Simulation summary

compound; symmetry; case; functional; remark; result
skutterudite NiSb3; -; -; PBEsol+SOC; -; energy below which phonons contribute half of the electrical resistivity at 77 K 10 meV
cubic BaSrAuSb; F-43m; -; r2SCAN and r2SCAN+rVV10; signs depend on the cell's orientation; lattice contribution to the linear electro-optic coefficient r41 0.67 pm/V
cubic Sr2AuAs; Fm-3m; at 300 K; r2SCAN+rVV10; -; "cubic-to-harmonic force ratio in percent at classical thermal displacements 22; percentage contribution of four-phonon processes to the scattering of heat-carrying phonons 11; wave-like tunneling share of κL in percent 10"
C4H8Cl2GeO2; C2/c; holes; r2SCAN+SOC; -; "absolute Seebeck coefficient S(T = 900 K) at doping level N = 1e+18 cm⁻³ 780 μV K⁻¹; absolute Seebeck coefficient S(T = 900 K) at doping level N = 1e+19 cm⁻³ 582 μV K⁻¹; absolute Seebeck coefficient S(T = 900 K) at doping level N = 1e+20 cm⁻³ 384 μV K⁻¹; absolute Seebeck coefficient S(T = 900 K) at doping level N = 1e+21 cm⁻³ 185 μV K⁻¹"
In3PO4; P63; -; r2SCAN meta-GGA; -; "single-crystal elastic constant C11 32.2 GPa; single-crystal elastic constant C12 6.3 GPa; single-crystal elastic constant C13 11.8 GPa; single-crystal elastic constant C33 51.9 GPa; single-crystal elastic constant C44 20.8 GPa"
triclinic BaAg2GeSe3S; P1; n-type carriers; HSE06+SOC; -; "absolute Seebeck coefficient S(T = 900 K) at doping level N = 1e+18 cm⁻³ -566 μV K⁻¹; absolute Seebeck coefficient S(T = 900 K) at doping level N = 1e+19 cm⁻³ -371 μV K⁻¹; absolute Seebeck coefficient S(T = 900 K) at doping level N = 1e+20 cm⁻³ -187 μV K⁻¹; absolute Seebeck coefficient S(T = 900 K) at doping level N = 1e+21 cm⁻³ -76 μV K⁻¹"
tetragonal V7Si; I4/mmm; -; r2SCAN meta-GGA; -; "plasma frequency along the a axis 4.0 eV; plasma energy along the c axis 3.4 eV"
rhombohedral TlTmS2; R-3m; -; r2SCAN+rVV10; without LO-TO splitting; top zone-centre optical mode 285 cm⁻¹
orthorhombic Rb2LiPO4; Cmc21; p-type conduction; r2SCAN+SOC; The holes are so heavy that they may hop rather than move in bands, which the calculation assumes; "absolute Seebeck coefficient S(T = 300 K) at doping level N = 1e+18 cm⁻³ 752 μV K⁻¹; absolute Seebeck coefficient S(T = 300 K) at doping level N = 1e+19 cm⁻³ 554 μV K⁻¹; absolute Seebeck coefficient S(T = 300 K) at doping level N = 1e+20 cm⁻³ 356 μV K⁻¹; absolute Seebeck coefficient S(T = 300 K) at doping level N = 1e+21 cm⁻³ 162 μV K⁻¹"
orthorhombic Ca2NbO3N; Cmc21; n-type carriers; r2SCAN+SOC; -; "absolute Seebeck coefficient S(T = 600 K) at doping level N = 1e+18 cm⁻³ -670 μV K⁻¹; absolute Seebeck coefficient S(T = 600 K) at doping level N = 1e+19 cm⁻³ -472 μV K⁻¹; absolute Seebeck coefficient S(T = 600 K) at doping level N = 1e+20 cm⁻³ -283 μV K⁻¹; absolute Seebeck coefficient S(T = 600 K) at doping level N = 1e+21 cm⁻³ -126 μV K⁻¹"
half-Heusler CaAuBi; -; -; r2SCAN+SOC; The undoped crystal's own electrons and holes change the coefficient by 10 μV/K or more up to 10²⁰ per cm³ at 300 K, up to 10²⁰ at 600 K and up to 10²⁰ at 900 K, and the second set's often at heavier doping and lower temperature too. Those values, of which some even have their sign reversed, hang on the overlap, and on giving electrons and holes the same relaxation time. r2SCAN can close a real gap. HSE06 gives these bands no gap; "intrinsic Seebeck coefficient at 300 K with DOS scattering -22 μV K⁻¹; intrinsic Seebeck coefficient at 600 K with DOS scattering -22 μV K⁻¹; intrinsic Seebeck coefficient at 900 K with DOS scattering -16 μV K⁻¹"
triclinic MnAl2SeS3; P1; at 300 K; r2SCAN meta-GGA; -; "κ_lat (a axis) 8.1 W m⁻¹ K⁻¹; phonon thermal conductivity along b 8.3 W m⁻¹ K⁻¹; lattice thermal conductivity along the c axis 9.8 W m⁻¹ K⁻¹"
rhombohedral La2SF4; R-3m; at 300 K; r2SCAN meta-GGA; -; "cutoff frequency for 50% of the phonon heat transport 62 cm⁻¹; cutoff frequency for 90% of the phonon heat transport 154 cm⁻¹"
La3Gd5O12; I212121; -; r2SCAN meta-GGA; -; "average on-site harmonic force constant for lanthanum 209 N/m; average on-site harmonic force constant for gadolinium 224 N/m; average on-site harmonic force constant for oxygen 133 N/m"
CsSr(N3)3; C2/c; -; r2SCAN meta-GGA; -; "mean vibrational wavenumber of the Cs sublattice 56 cm⁻¹; mean vibrational wavenumber of the Sr sublattice 122 cm⁻¹; mean vibrational wavenumber of the N sublattice 629 cm⁻¹"
tetragonal Sr3Ga2O6; I4/mmm; p-type conduction; HSE06+SOC; -; "absolute Seebeck coefficient S(T = 900 K) at doping level N = 1e+18 cm⁻³ 734 μV K⁻¹; absolute Seebeck coefficient S(T = 900 K) at doping level N = 1e+19 cm⁻³ 536 μV K⁻¹; absolute Seebeck coefficient S(T = 900 K) at doping level N = 1e+20 cm⁻³ 342 μV K⁻¹; absolute Seebeck coefficient S(T = 900 K) at doping level N = 1e+21 cm⁻³ 176 μV K⁻¹"